Calculated properties

Formula & Functional & Remark & Result \\
\hline
Ru(0001) with adsorbed CF2C(O)O & r2SCAN+rVV10//rev-vdW-DF2 & the same calculation in rev-vdW-DF2 missed its lab check & formation energy relative to H2O(g), CH4(g), HF(g) and H2(g) 3.41 eV \\
SiH2SiH2 adsorption on Ni-terminated δ-Ni2Si(100), axes ordered b < a < c & r2SCAN+rVV10//rev-vdW-DF2 & the same calculation in rev-vdW-DF2 missed its lab check & formation energy w.r.t. SiH4(g) + H2(g) -2.80 eV \\